DFT results

Task: estimate the r2SCAN+rVV10 result for K3Ac3PaS8 (R-3m, no. 166).
Answer: electrons per atom (filled shells, K 3p) 6.0, band centre from the valence band top (filled shells, K 3p) -14.66 eV, electrons per atom (filled shells, Ac 6d) 1.7, electrons per atom (filled shells, Ac 5f) 0.4, band centre from the valence band top (filled shells, Ac 5f) -3.04 eV and electrons per atom (filled shells, Pa 6d) 2.4

Task: estimate the r²SCAN result for ZrCu9 (C2/m, no. 12).
Answer: nearest neighbours (Cu–Cu) 2.50 Å and nearest neighbours (Zr–Cu) 2.65 Å

Task: estimate the r²SCAN result for HfZrGe2 (R-3m, no. 166).
Answer: electrons per atom (filled shells, Hf 5d) 3.0, band centre from the Fermi level (filled shells, Hf 5d) -2.70 eV, electrons per atom (filled shells, Zr 4d) 3.0, band centre from the Fermi level (filled shells, Zr 4d) -2.49 eV, electrons per atom (filled shells, Ge 4s) 1.3 and band centre from the Fermi level (filled shells, Ge 4s) -8.82 eV

Task: estimate the r²SCAN result for Mn2FeSnN (P4/mmm, no. 123).
Answer: permittivity at 633 nm (ε1) 0.41 and permittivity at 633 nm (ε2) 19